First-principles data

Calculations on O at the Σ3 (112)[1-10] symmetric tilt grain boundary in fcc Cu (one solute atom per 0.63 nm²) with r²SCAN (remark: not checked against measurements) yield a surface segregation energy from an interstitial site in bulk Cu, solute at its most stable site on either fracture surface (negative if bound) of -2.04 eV.
Calculations on N at the coincidence interface of Cu(111) with N-terminated WC-type TaN(0001) (one solute atom per 0.66 nm², matched at 4:3 surface cells, rotated by 30°, TaN strained by -0.6% and -0.6%) with r²SCAN (remark: not checked against measurements; an idealized interface, with no sites tried inside the TaN; the fracture surfaces are metastable) yield a ΔE_FS of an interstitial solute, bulk Cu site to TaN fracture surface (negative if bound) of -0.96 eV.